Q: What does transition-state theory on PBEsol give for a single Rh adatom on Rh(111) under 3% of biaxial compression (remark: not checked against measurements)?
A: The single-path hopping rate in the most favorable direction at 25 °C is 3.9e+09 s⁻¹, the single-path hopping rate in the most favorable direction at 100 °C is 1.4e+10 s⁻¹ and the single-path hopping rate in the most favorable direction at 250 °C is 5.7e+10 s⁻¹.

Task: estimate the ωB97M-V//ωB97X-D3(BJ) result for the formation of the Nb(NH2)4⁺/NH2⁻ ion pair in electron collisions with free Nb(NH2)5 molecules (remark: not checked against measurements).
Answer: thermodynamic threshold (T = 0 K) 7.73 eV